crystal  functional  remark  result
Hf/Hf(0001), single adatom  transition-state theory on r²SCAN+rVV10 with PBEsol's prefactor  this method missed its lab check on barriers; the slab's magnetism may be an artefact  hopping rate per path in the easiest direction at 25 °C 4.3e+10 s⁻¹
a single Co adatom on Cu(100) under 1.5% of biaxial compression  transition-state theory on PBEsol with r²SCAN+rVV10's prefactor  not checked against measurements  hopping rate per path in the easiest direction at 25 °C 2.4 s⁻¹; hopping rate per path in the easiest direction at 100 °C 680 s⁻¹; hopping rate per path in the easiest direction at 250 °C 420000 s⁻¹; hopping rate per path in the easiest direction at 400 °C 1.5e+07 s⁻¹
single Cu atom adsorbed on a pseudomorphic Ir bilayer on Ru(0001)  transition-state theory on RPBE with r²SCAN+rVV10's prefactor  not checked against measurements; the added element's arrangement is assumed  hopping rate per path in the easiest direction at 25 °C 1.3e+10 s⁻¹; hopping rate per path in the easiest direction at 100 °C 3.6e+10 s⁻¹
single Ir adatom on fcc Co(100)  transition-state theory on RPBE  the same calculation in r2SCAN+rVV10 missed its lab check on barriers  hopping rate per path in the easiest direction at 25 °C 2.4e-05 s⁻¹; hopping rate per path in the easiest direction at 100 °C 0.062 s⁻¹; hopping rate per path in the easiest direction at 250 °C 480 s⁻¹; hopping rate per path in the easiest direction at 400 °C 68000 s⁻¹
single nitrogen atom on the (111) face of nickel  transition-state theory on RPBE  the same calculation in r2SCAN+rVV10 missed its lab check on barriers  hopping rate per path in the easiest direction at 25 °C 11000 s⁻¹; hopping rate per path in the easiest direction at 100 °C 720000 s⁻¹; hopping rate per path in the easiest direction at 250 °C 8.4e+07 s⁻¹; hopping rate per path in the easiest direction at 400 °C 1.2e+09 s⁻¹
single gold atom on the (111) face of palladium  transition-state theory on r²SCAN+rVV10 with PBEsol's prefactor  this method missed its lab check on barriers; the slab's magnetism may be an artefact; only a scale, as the barrier is under 3 kT  hopping rate per path in the easiest direction at 250 °C 7e+10 s⁻¹; hopping rate per path in the easiest direction at 400 °C 1.3e+11 s⁻¹
Rh/TaC(100) (single adatom, bare surface)  transition-state theory on r²SCAN+rVV10  this method missed its lab check on barriers  hopping rate per path in the easiest direction at 25 °C 1.5e+06 s⁻¹; hopping rate per path in the easiest direction at 100 °C 1.9e+07 s⁻¹; hopping rate per path in the easiest direction at 250 °C 3.3e+08 s⁻¹; hopping rate per path in the easiest direction at 400 °C 1.6e+09 s⁻¹
lone Ru adatom on the Zr-alloyed Ta(110) surface, with Zr in 25% of top-layer sites  transition-state theory on RPBE with r²SCAN+rVV10's prefactor  not checked against measurements; the added element's arrangement is assumed  hopping rate per path in the easiest direction at 25 °C 6.8e-10 s⁻¹; hopping rate per path in the easiest direction at 100 °C 1.5e-05 s⁻¹; hopping rate per path in the easiest direction at 250 °C 1.3 s⁻¹; hopping rate per path in the easiest direction at 400 °C 730 s⁻¹
Mo/Mo(110), single adatom  transition-state theory on r²SCAN+rVV10  this method missed its lab check on barriers  hopping rate per path in the easiest direction at 25 °C 250 s⁻¹; hopping rate per path in the easiest direction at 100 °C 24000 s⁻¹; hopping rate per path in the easiest direction at 250 °C 4.4e+06 s⁻¹; hopping rate per path in the easiest direction at 400 °C 8e+07 s⁻¹
a single Mo adatom on Au(100)  transition-state theory on RPBE with r²SCAN+rVV10's prefactor  the same calculation in r2SCAN+rVV10 missed its lab check on barriers; the adatom is metastable, as it's lower once it enters or rearranges the surface; functionals disagree on its spin  hopping rate per path in the easiest direction at 25 °C 0.56 s⁻¹; hopping rate per path in the easiest direction at 100 °C 210 s⁻¹; hopping rate per path in the easiest direction at 250 °C 170000 s⁻¹; hopping rate per path in the easiest direction at 400 °C 7.3e+06 s⁻¹
single Rh adatom on diamond(111), with one H on each top C atom  transition-state theory on rev-vdW-DF2  the same calculation in r2SCAN+rVV10 missed its lab check on barriers; it has partly or wholly broken a bond of the surface; the prefactor is assumed, and may be tenfold off  hopping rate per path in the easiest direction at 25 °C 1.9e-07 s⁻¹; hopping rate per path in the easiest direction at 100 °C 0.0020 s⁻¹; hopping rate per path in the easiest direction at 250 °C 83 s⁻¹; hopping rate per path in the easiest direction at 400 °C 32000 s⁻¹
a single Mo adatom on W(110) with Ti in a quarter of its top layer  transition-state theory on PBEsol with r²SCAN+rVV10's prefactor  not checked against measurements; the added element's arrangement is assumed  hopping rate per path in the easiest direction at 25 °C 2.1e-11 s⁻¹; hopping rate per path in the easiest direction at 100 °C 9.4e-07 s⁻¹; hopping rate per path in the easiest direction at 250 °C 0.19 s⁻¹; hopping rate per path in the easiest direction at 400 °C 170 s⁻¹
homoepitaxial Ir adatom on Ir(111) under 3% biaxial tensile strain  transition-state theory on RPBE with r²SCAN+rVV10's prefactor  not checked against measurements  hopping rate per path in the easiest direction at 25 °C 9.1 s⁻¹; hopping rate per path in the easiest direction at 100 °C 1900 s⁻¹; hopping rate per path in the easiest direction at 250 °C 860000 s⁻¹; hopping rate per path in the easiest direction at 400 °C 2.5e+07 s⁻¹
a single Pt adatom on two layers of pseudomorphic Ru on Pt(111)  transition-state theory on PBEsol  not checked against measurements; the added element's arrangement is assumed; the prefactor is assumed, and may be tenfold off  hopping rate per path in the easiest direction at 25 °C 71000 s⁻¹; hopping rate per path in the easiest direction at 100 °C 3.5e+06 s⁻¹; hopping rate per path in the easiest direction at 250 °C 3.2e+08 s⁻¹; hopping rate per path in the easiest direction at 400 °C 4.2e+09 s⁻¹
single Co adatom on monolayer h-BN  transition-state theory on r²SCAN+rVV10  this method missed its lab check on barriers; only a scale, as the barrier is under 3 kT  hopping rate per path in the easiest direction at 250 °C 2e+11 s⁻¹; hopping rate per path in the easiest direction at 400 °C 3.9e+11 s⁻¹
single Zn adatom on bare α-quartz SiO2(0001), closed by siloxane bridges  transition-state theory on r²SCAN+rVV10  this method missed its lab check on barriers; the prefactor is assumed, and may be tenfold off; only a scale, as the barrier is under 3 kT  hopping rate per path in the easiest direction at 25 °C 2.9e+12 s⁻¹; hopping rate per path in the easiest direction at 100 °C 4.2e+12 s⁻¹; hopping rate per path in the easiest direction at 250 °C 7e+12 s⁻¹; hopping rate per path in the easiest direction at 400 °C 9.9e+12 s⁻¹
single Ag adatom on clean α-Al₂O₃(0001)  transition-state theory on PBEsol  the same calculation in r2SCAN+rVV10 missed its lab check on barriers; the prefactor is assumed, and may be tenfold off  hopping rate per path in the easiest direction at 25 °C 6.3e+09 s⁻¹; hopping rate per path in the easiest direction at 100 °C 3.2e+10 s⁻¹; hopping rate per path in the easiest direction at 250 °C 2.1e+11 s⁻¹; hopping rate per path in the easiest direction at 400 °C 6.6e+11 s⁻¹
Cu/InP(110) (single adatom, bare surface)  transition-state theory on r²SCAN+rVV10  this method missed its lab check on barriers; a lower route may have been missed; the prefactor is assumed, and may be tenfold off  hopping rate per path in the easiest direction at 25 °C 180000 s⁻¹; hopping rate per path in the easiest direction at 100 °C 4.6e+06 s⁻¹; hopping rate per path in the easiest direction at 250 °C 1.8e+08 s⁻¹; hopping rate per path in the easiest direction at 400 °C 1.4e+09 s⁻¹
single manganese atom on the (111) face of aluminum  transition-state theory on RPBE with r²SCAN+rVV10's prefactor  the same calculation in r2SCAN+rVV10 missed its lab check on barriers; only a scale, as the barrier is under 3 kT  hopping rate per path in the easiest direction at 25 °C 5.9e+11 s⁻¹; hopping rate per path in the easiest direction at 100 °C 7.7e+11 s⁻¹; hopping rate per path in the easiest direction at 250 °C 1e+12 s⁻¹; hopping rate per path in the easiest direction at 400 °C 1.2e+12 s⁻¹
one Zn adatom on the clean monoclinic ZrO₂(1̄11) surface  transition-state theory on PBEsol with r²SCAN+rVV10's prefactor  the same calculation in r2SCAN+rVV10 missed its lab check on barriers  hopping rate per path in the easiest direction at 25 °C 5e+09 s⁻¹; hopping rate per path in the easiest direction at 100 °C 2.6e+10 s⁻¹; hopping rate per path in the easiest direction at 250 °C 1.7e+11 s⁻¹; hopping rate per path in the easiest direction at 400 °C 4.9e+11 s⁻¹
single adatom of Nb on a one-layer-thick MoS₂ sheet  transition-state theory on HSE06//r²SCAN+rVV10 with r²SCAN+rVV10's prefactor  the same calculation in r2SCAN+rVV10 missed its lab check on barriers  hopping rate per path in the easiest direction at 25 °C 1.4 s⁻¹; hopping rate per path in the easiest direction at 100 °C 500 s⁻¹; hopping rate per path in the easiest direction at 250 °C 400000 s⁻¹; hopping rate per path in the easiest direction at 400 °C 1.6e+07 s⁻¹
single Ni_ad on clean NiSi(010) (standard Pnma setting, b shorter than a and c)  transition-state theory on r²SCAN+rVV10  this method missed its lab check on barriers; the thin slab distorts; the surface is metastable, as it has a lower form  hopping rate per path in the easiest direction at 25 °C 1.7e-09 s⁻¹; hopping rate per path in the easiest direction at 100 °C 3.7e-05 s⁻¹; hopping rate per path in the easiest direction at 250 °C 3.2 s⁻¹; hopping rate per path in the easiest direction at 400 °C 1700 s⁻¹
a single W adatom on monolayer WS2  transition-state theory on HSE06//r²SCAN+rVV10 with r²SCAN+rVV10's prefactor  the same calculation in r2SCAN+rVV10 missed its lab check on barriers; the adatom is metastable, as it's lower once it enters or rearranges the surface  hopping rate per path in the easiest direction at 25 °C 3.7e+08 s⁻¹; hopping rate per path in the easiest direction at 100 °C 2.5e+09 s⁻¹; hopping rate per path in the easiest direction at 250 °C 2.3e+10 s⁻¹; hopping rate per path in the easiest direction at 400 °C 7.7e+10 s⁻¹
single gadolinium atom on the (111) face of silver  transition-state theory on r²SCAN+rVV10  this method missed its lab check on barriers; only a scale, as the barrier is under 3 kT  hopping rate per path in the easiest direction at 25 °C 2.9e+11 s⁻¹; hopping rate per path in the easiest direction at 100 °C 3.8e+11 s⁻¹; hopping rate per path in the easiest direction at 250 °C 5.2e+11 s⁻¹; hopping rate per path in the easiest direction at 400 °C 6.2e+11 s⁻¹